[LDA] superlattice of alternating (001) layers of perovskite BaTiO3 and BaSnO3, 2 and 2 cation planes in turn, stress-free, space group Amm2, pseudocubic axes a ≤ b (remark: not checked against measurements; its symmetry isn't settled): lattice constant a = 4.043 Å, unit-cell edge length b = 4.043 Å, length of lattice vector c = 3.990 Å, V per formula unit = 65.22 Å³, average bond angle at anions shared by neighboring octahedra = 175.7 deg, greatest deviation of any interaxial angle from 90° = 0.2 deg
[GGA-PBEsol] NaCl-type GaN with 12.5% Be and 12.5% Ti substitution on the cation sublattice, zero stress, one Ga36Be6Ti6N48 special quasirandom structure (SQS) (remark: not checked against measurements): a = 4.215 Å
[GGA-PBEsol] Mg+Ti co-substituted Al0.67Sc0.33N in the zinc blende structure (cation site fractions: Mg 4.17%, Ti 4.17%), zero stress, one Al28Sc16Ti2Mg2N48 special quasirandom structure (SQS) (remark: not checked against measurements): a = 4.554 Å
[r²SCAN] polar orthorhombic HfO2 whose cation sites are 3.12% Al and 3.12% Y, with 1.56% of the O sites vacant to compensate, zero stress, one Hf30AlYO63 special quasirandom structure (SQS) (remark: not checked against measurements): a = 5.257 Å, cell parameter b = 5.038 Å, unit-cell dimension along the c axis = 5.077 Å